Lu2Cu2O5 in Pna21 / r2SCAN / average partial charge on lutetium by Bader partitioning: 2.21 e / average partial charge on copper by Bader partitioning: 1.11 e / average partial charge on oxygen by Bader partitioning: -1.33 e
SnPd₂Si in No. 11 / r2SCAN / Pd 4d partial density of states at the Fermi level per eV per Pd atom: 0.17 / Sn 5s partial density of states at the Fermi level per eV per Sn atom: 0.081 / Sn 5p partial density of states at the Fermi level per eV per Sn atom: 0.30 / Si 3p partial density of states at the Fermi level per eV per Si atom: 0.31
Hf3ZrZnGa11 in P4mm / r2SCAN / EFG tensor eigenvalue Vzz for Zr: 0.21 ×10²¹ V/m² / Zr-site field-gradient asymmetry parameter: 0.00 / absolute value of eQV_zz/h at the zirconium nucleus: 0.912 MHz / highest-frequency Zr NQR line: 0.274 MHz / EFG tensor eigenvalue Vzz for Zn: 5.14 ×10²¹ V/m² / Zn-site field-gradient asymmetry parameter: 0.00
RbTmBeS3 in Cmcm / r2SCAN / density-of-states mass of conduction electrons: 0.74 mₑ / effective conduction band density of states (300 K): 1.6e+19 per cm³ / ΔE to next CB: 0.40 eV / hole effective mass mh*: 0.88 mₑ / hole DOS effective mass: 1.8 mₑ / effective valence band density of states (300 K): 5.9e+19 per cm³
Co₄ZrHfB₄ in No. 123 / r2SCAN / EFG tensor eigenvalue Vzz for Hf: -19.2 ×10²¹ V/m² / Hf-site field-gradient asymmetry parameter: 0.00 / absolute value of eQV_zz/h at the hafnium nucleus: 1565 MHz / highest-frequency Hf NQR line: 335 MHz / EFG tensor eigenvalue Vzz for Zr: -7.07 ×10²¹ V/m² / Zr-site field-gradient asymmetry parameter: 0.00
ThLiCsF₆ in No. 149 / r2SCAN / effective mass of electrons in the (001) plane: 0.73 mₑ / electron effective mass along [001]: 0.71 mₑ
SrAg2AuIn in Imm2 / r2SCAN / bare plasma frequency ωpl: 5.32 eV / root mean square (RMS) electron velocity on the Fermi surface: 9.00 ×10⁵ m/s / ρλ: 16.0 ×10⁻¹⁶ Ω m² / lowest plasma frequency ωp: 4.69 eV / plasma frequency along the direction where it is highest: 5.74 eV / ρλ along the most favorable axis: 14.0 ×10⁻¹⁶ Ω m²
AcH(CN₂) in No. 63 / r2SCAN / mh* along a: 0.98 mₑ / mh* along b: 1.8 mₑ / c-axis hole effective mass: 2.3 mₑ
Au₂Sr₄N in No. 139 / r2SCAN / spectral reflectance R(λ) at 450 nm: 33 % / spectral reflectance R(λ) at 550 nm: 35 % / spectral reflectance R(λ) at 633 nm: 34 % / spectral reflectance R(λ) at 650 nm: 35 %
In₂Ca₅As in No. 140 / r2SCAN / density of states at the Fermi level: 0.46 per eV per atom
Ta₂TiMg₂N₆ in No. 12 / r2SCAN / elastic tensor component C46: -14.0 GPa
Sr₆Ge₂ON in No. 225 / r2SCAN+rVV10 / V/N: 26.1 Å³ per atom
AuSe₂H in No. 12 / r2SCAN+rVV10 / number of 5d electrons per gold atom in filled states: 9.3 / occupied Au 5d band center relative to the Fermi level: -4.65 eV / number of 1s electrons per hydrogen atom in filled states: 0.7 / occupied H 1s band center relative to the Fermi level: -5.45 eV / number of 4p electrons per selenium atom in filled states: 4.4 / occupied Se 4p band center relative to the Fermi level: -3.13 eV
Sn₃Nb₂Y₄C₃ in No. 15 / r2SCAN / EFG tensor eigenvalue Vzz for Nb: 7.14 ×10²¹ V/m² / Nb-site field-gradient asymmetry parameter: 0.46 / absolute value of eQV_zz/h at the niobium nucleus: 55.3 MHz / highest-frequency Nb NQR line: 9.05 MHz
La2Ag3ZnIn4 in P-4m2 / r2SCAN / absorption cross section per unit volume of a small sphere in water from 400 to 700 nm: 19 μm²/μm³ / absorption cross section per unit volume of a small sphere in water from 700 to 1350 nm: 6.6 μm²/μm³
AgSn₂P₃O₁₂ in No. 148 / r2SCAN / splitting of the top two valence bands: 0.00 eV
SrGe₂O₅ in No. 15 / r2SCAN (remark: elastically unstable) / elastic tensor component C11: 212 GPa / elastic tensor component C12: 74.1 GPa / elastic tensor component C13: 78.5 GPa / elastic tensor component C22: 305 GPa / elastic tensor component C23: 101 GPa / elastic tensor component C33: 278 GPa
PuPm₂Cs₂S₆ in No. 12 / r2SCAN+rVV10 / total magnetization excluding 4f moments: 0.00 μB per formula unit
Ba₁₀N₅ClF₄ in No. 166 / r2SCAN / effective mass of electrons in the (001) plane: 0.61 mₑ / electron effective mass along [001]: 2.1 mₑ
CsMgVBr6 in C2 / HSE06 / computed smallest direct band-gap energy Eg,dir: 2.69 eV
NbRhSi in Pnma / r2SCAN / average atomic basin volume of niobium from Bader analysis: 13.8 Å³ / average atomic basin volume of rhodium from Bader analysis: 17.2 Å³ / average atomic basin volume of silicon from Bader analysis: 12.9 Å³
CrMn₄F₁₀ in No. 166 / r2SCAN+U / magnetization M: 0.00 μ_B/atom
2H-TaLiS₂ / r2SCAN / nearest-neighbour bond length d(Ta–S): 2.49 Å / nearest-neighbour bond length d(Li–S): 2.55 Å
ZnCu₂RhBa₄ in No. 187 / r2SCAN+rVV10 / elastic tensor component C11: 42.9 GPa / elastic tensor component C12: 22.7 GPa / elastic tensor component C13: 7.5 GPa / elastic tensor component C33: 25.1 GPa / elastic tensor component C44: 1.6 GPa